{"compound": "second activated complex formed as HCl splits the indium–nitrogen bond of In(OH)2(H2O)-NHIn(OH)2(H2O) (a cluster mimicking InN) in aqueous solution", "system": "3 further explicit waters, etchant at 1 mol/L, its parts already together, a path on which the metal first binds the new group; at this point: In-N breaks and H transfer", "method": "B3LYP-D4/C-PCM", "In–N distance to the leaving group [angstrom]": 2.946, "imaginary frequency magnitude [cm⁻¹]": 139}